At the ωB97M-V//ωB97X-D3(BJ) level, the gas-phase dissociation Mo(MeCp)(CO)⁺ → Mo(MeCp) + CO⁺ (remark: not checked against measurements) shows a dissociation energy at 0 K of 10.14 eV.
At the r2SCAN+rVV10 level, the reaction GeH2(g) → GeH2* (addition to dangling bonds; the Ge atom bridges the two sites) at two neighbouring atoms of a step's edge (bare Si and bare Si) on otherwise H-covered Si(001)-2×1 with unrebonded SB steps (4.73 nm² cell) (remark: this method missed its lab check on barriers; a spin crossing wasn't calculated; no saddle was found; the barrier from the intact adsorbed state is unknown) shows a forward barrier from the beginning of the reaction path of 0.00 eV.
At the rev-vdW-DF2//r2SCAN+rVV10 level, the reaction SiHCl3(g) → SiHCl2* + Cl* (dissociative adsorption) at two bonded surface atoms (bare Ge and bare Ge) on otherwise H-covered Si(110) (1.25 nm² cell) (remark: not checked against measurements) shows a binding energy before reaction (negative if bound) of -0.35 eV and a reaction energy relative to the separated reactants of -1.38 eV.
At the r²SCAN level, polar o-HfO2 with 3.12% of the cations replaced by Sr and 1.56% of the O sites left vacant as compensation (stress-free cell, one SQS of composition Hf31SrO63, uniform +P to -P reversal, polar ↔ spacer layers) (remark: not checked against measurements; another path to the same state is lower) shows a polarisation switching barrier of 72.9 meV per formula unit.
At the optB88-vdW//rev-vdW-DF2 level, chd adsorbed on Rh(111) (chd: 1,3-cyclohexadiene) (remark: the same calculation in rev-vdW-DF2 missed its lab check on binding energies) shows a G_ads (harmonic), 10 Pa, 200 °C of -0.95 eV, a G_ads (harmonic), 10 Pa, 300 °C of -0.66 eV and a G_ads (harmonic), 10 Pa, 400 °C of -0.37 eV.
At the DD-r2SCAN level, a pair made of an aluminum vacancy and an yttrium atom occupying an aluminum lattice site in wurtzite AlN (total spin moment of 1 μB in the -2 charge state and 0 μB in the -3 charge state, with a metastable structure in the -2 charge state) (remark: such values missed their lab check) shows a full width at half maximum of the emission band at 0 K for electron capture at charge -2 of 0.52 eV and a PL FWHM (0 K, hole capture, initial charge -3) of 0.45 eV.
According to GGA-PBEsol, wurtzite Al0.67Sc0.33N alloyed with B at 16.7% of the cation sites ((0001) film, εxx = εyy = +3%, single SQS cell (Al24Sc16B8N48)) (remark: not checked against measurements) has an a of 3.319 angstrom and a c of 4.643 angstrom.
According to r²SCAN, the threading edge (a-type) dislocation in ZnO (P63mc) (Burgers vector 1/3⟨11-20⟩, line along [0001], glide plane (1-100), core structure: 8 ring, dipole array with cores 18 Å apart) (remark: not checked against measurements) has a core energy for a core radius of one Burgers vector of 0.538 eV/Å, a dislocation energy per unit length, including core and elastic contributions of 1.123 eV/Å, an elastic energy prefactor Kb²/(4π) of the dislocation line of 0.344 eV/Å and a ΔV/L of the dislocation of -1.7 Å³/Å.